Calculated properties

Task: estimate the HSE12 result for Sc substituting for Hf in Hf2GaAl3 (R-3m) (1 in 8).
Answer: electronic DOS in a window of about ±0.4 eV centered on the Fermi energy 0.255 states/eV per atom

Q: What does r2SCAN give for manganese aluminum (MnAl) (Pm-3m)?
A: The electronic DOS in a window of about ±0.4 eV centered on the Fermi energy is 0.508 states/eV per atom, the degree of spin polarisation around E_F is -39.35 % and the largest local magnetic moment (spin contribution) is 3.377 μ_B.
Experiment gives MnAl (τ, P4/mmm) an ordered moment of 1.94 μB (for Mn).